Calculated properties

crystal & case & method & remark & log10(net TOF / s⁻¹) at 150 °C, without competing reactions & log10(net TOF / s⁻¹) at 250 °C, without competing reactions & log10(net TOF / s⁻¹) at 350 °C, without competing reactions \\
\hline
a-HfO$_2$ slab with 6.7 surface OH per nm² & reaction O-H* + HfCl4 → O-HfCl3* + HCl at a full inhibitor layer of 1-hexyne (bound by BuCCH + OH* → C6H9* + H2O; 5.0 per nm²), less one molecule per cell,, 1.19 nm² supercell, gas pressure 10 Pa & transition-state theory on r2SCAN+rVV10 & not checked against measurements; from a constrained structure, not a true saddle; one patch of a glass that a learned potential made; the separated products may be too high; the true top may be higher; with estimated vibrations & 3.6 & 2.8 & 2.1 \\